Calculations on a vacant O site near the interface of (001)-oriented monoclinic HfO$_2$ on amorphous SiO$_2$ (d = 3.4 Å from interface 1 into the monoclinic HfO$_2$ layer, site with 3 Hf nearest neighbours) with HSE (remark: one site in one model; a metastable level; the defect moves or rebonds away from this site; a nearby site is lower; a lower state of another sort isn't counted; this method missed its lab check; includes rebonding) yield an optical charge-transition level (+2 → +1) above E$_V$ of m-HfO$_2$ of 5.33 eV, an optical charge-transition level (+1 → +2) above E$_V$ of m-HfO$_2$ of 2.31 eV and a 1D configuration coordinate offset ΔQ, charge states +2/+1 of 11.4 amu^½ Å.